Simulation summary

When C4H6AgN3O5 in Pnma is calculated with r²SCAN+rVV10, the elastic constant (C44) is 2.3 GPa, the elastic constant (C55) is 8.4 GPa and the elastic constant (C66) is 4.1 GPa. We ran r2SCAN meta-GGA on Cs2PdC2 in P-3m1 and found that its elastic constant (C11) is 33.5 GPa, its elastic constant (C12) is 17.9 GPa, its elastic constant (C13) is 9.8 GPa, its elastic constant (C33) is 208 GPa, its elastic constant (C44) is 4.1 GPa and its elastic constant (C14) is -2.1 GPa.